Compound & Space group & Case & Functional & Remark & E$_{form}$ [eV] \\
\hline
rhombohedral MgCd$_2$Zn$_2$Se$_5$ & R3m & neutral cadmium vacancy (VCd) (site 1 of 2), 40-atom cell, from the pure elements & r2SCAN+D3(BJ) & - & 3.57 \\
Ti2WTa2C5 & R3m & neutral C vacancy (next to 3 Ta and 3 W), 40-atom cell, from the pure elements & DFT (r2SCAN) & - & -0.27 \\
tetragonal Rh$_3$Cu & I4/mmm & neutral copper-on-rhodium antisite (CuRh) (site 1 of 2), 32-atom cell, Cu-rich & DFT (r2SCAN) & - & 0.54 \\
tetragonal Sr$_8$BiSb$_5$ & I-4 & neutral oxygen at an interstitial site (O$_{i}$), 28-atom cell, from the pure elements & LAK & doubtful: it includes the strain energy of another functional's geometry & -2.97 \\
LaRu2Zn2C & P4/mmm & neutral Ru vacancy, 24-atom cell, from the pure elements & DFT (PBEsol) & - & 2.31 \\
ZrSn4Se10 & P-3m1 & neutral Se vacancy (site 4 of 5), 45-atom cell, from the pure elements & r2SCAN+D3(BJ) & - & 1.50 \\
tetragonal ScRhIn$_5$ & P4/mmm & neutral indium-on-scandium antisite (InSc), 28-atom cell, from the pure elements & optB88-vdW & doubtful: it includes the strain energy of another functional's geometry & 2.46 \\
orthorhombic Pt$_5$Ag$_3$ & Cmmm & neutral platinum-on-silver antisite (PtAg) (next to 4 Ag and 8 Pt), 32-atom cell, Pt-rich & DFT (PBEsol) & - & 0.03 \\